compound  symmetry  system  functional  remark  specific surface energy [J/m^2]
NdMnO3 (neodymium manganite)  Pnma, No. 62  (121) surface plane  DFT (r2SCAN)  -  1.22
Mg6Pb2Si(015) surface  Immm, No. 71  -  DFT (r2SCAN)  -  0.61
In8Cr(PF6)7F6(110) surface  P1, No. 1  -  DFT (r2SCAN)  perhaps lowered by a distortion  0.14
CuHg2BSe4(110) surface  I-42m, No. 121  -  r2SCAN+rVV10  perhaps lowered by a distortion  0.39
InGa15Te8Se32  I-4  (130) surface  DFT (r2SCAN)  may be polar  0.30
Ge2TeSe  Pm  (10-2) surface  r2SCAN+rVV10  -  0.32
antiperovskite Sc3AlC(100) surface  -  -  r2SCAN+rVV10  -  1.72
Sr2CuO2Se  P4/mmm  (001) surface  DFT (r2SCAN)  may be polar  1.74
W15IrB16(51-1) surface  C2, No. 5  -  DFT (r2SCAN)  -  2.23
Ni5Si3(11-22) surface  P63/mcm, No. 193  no spin  DFT (r2SCAN)  -  1.64
TaNiB(170) surface  Cmcm, No. 63  no spin  DFT (r2SCAN)  -  3.25
Ba7Sn(BO3)6  R-3  (10-11) surface  DFT (r2SCAN)  -  0.79
ordered ThSb0.5P0.5(10-14) surface  R-3m, No. 166  -  DFT-PBEsol  -  0.89
ordered Zr0.25Ti0.75(10-10) surface  P63/mmc, No. 194  -  DFT (r2SCAN)  -  1.98
Zr3TaN2  Cmcm  (201) surface  DFT (r2SCAN)  -  2.29
Mg3BiSb  P3m1  (0001) surface  r2SCAN+rVV10  -  0.50
KSrTa2O6(001) surface  P4/mmm, No. 123  -  DFT-PBEsol  -  1.20
Fe3Co2Ga3(01-15) surface  R3m, No. 160  -  DFT (r2SCAN)  -  1.60
MnNi5P(001) surface  P4/mmm, No. 123  -  DFT (r2SCAN)  -  2.01
SrCdAl3(101) surface  I-4m2, No. 119  -  DFT (r2SCAN)  -  0.99
half-Heusler LiGaSn(310) surface  -  -  DFT (r2SCAN)  -  0.87
HfZr5N5  C2/m  (20-1) surface  DFT (r2SCAN)  -  1.65
Be8Sn7SiAs12P4(011) surface  P1, No. 1  -  DFT (r2SCAN)  may be polar  0.95
As3TeSe6(001) surface  P21/m, No. 11  -  r2SCAN+rVV10  -  0.21
La16RhSi11(130) surface  P-4, No. 81  -  DFT (r2SCAN)  -  1.01
Ni5O4(AsO4)2(100) surface  C2/m, No. 12  -  DFT (r2SCAN)  -  0.93
trirutile-type magnesium ditantalate(100) surface  -  -  DFT (r2SCAN)  -  1.31
Cu16Zn8SnGe7S32(112) surface  P-42m, No. 111  -  DFT (r2SCAN)  may be polar  0.63
TaRhGa  Pnma  (210) surface  DFT (r2SCAN)  -  1.77
Sc5Sb3S  P63/mcm  (10-11) surface  DFT (r2SCAN)  -  0.97
Co7Al3  C2/m  (010) surface  DFT (r2SCAN)  -  2.26
Li3Ag3Sn2(01-15) surface  R3m, No. 160  -  DFT (r2SCAN)  -  0.69